First-principles data

With HSE, we obtain for HgPbZnCdS<sub>4</sub> in Cm, no. 8 a mean distance from the Pb site to its 4 nearest neighbours of 2.812 Å.
Calculations on MnCdAl<sub>2</sub> in I4/mmm, no. 139 with GGA-PBEsol (remark: not the ground state) yield a lowest optical phonon at the zone centre (negative if imaginary) of 108.1 cm⁻¹.
Calculations on KHgPS<sub>4</sub> in I-4, no. 82 with HSE yield a volume of 30.4 Å³ per atom.
As measured, K2TeCl6 (Fm-3m) has a = 10.16 Å (K2PtCl6 type (J1_1)). As measured, K2TeCl6 (phase not stated) has a density of 2.645 g/cm³. With GGA-PBEsol, we obtain for cubic K<sub>2</sub>TeCl<sub>6</sub> a density of 2.715 g/cm³, a mean distance to the nearest neighbour of 2.762 Å, a lattice constant a of 10.08 Å and a mean distance from the K site to its 12 nearest neighbours of 3.564 Å.